According to r²SCAN on HSE06 geometries, the point defect Sn_Zr in monoclinic zirconium oxide (charge -1, spin 1/2, about C1 symmetry, nucleus: Zr with 7 O at 2.07 to 2.27 Å, 3.52 Å from the atom with the most spin) (remark: this charge is never the stable one; the isotropic part lacks core polarization; in a test radical the isotropic part was over 25% off the all-electron value) has an axial hyperfine parameter b of ⁹¹Zr (defined by A∥ = a + 2b) of 0.39 MHz.